Computed values

Calculations on Ru₂CaGeN in Cmcm with r²SCAN yield a volume of 15.4 Å³/atom.
With HSEsol, we obtain for the strontium zinc oxide Sr₂Zn₃O₅ in Amm2 a formation energy of -2.01 eV/atom.